SnGeSb4Te8 (space group P2/m), +0.75% uniaxial strain along [100]; rev-vdW-DF2; volume: 32 Å^3/atom
Mn2Ba3O7 (space group I4/mmm, no. 139); PBE+U; volume: 14 Å^3/atom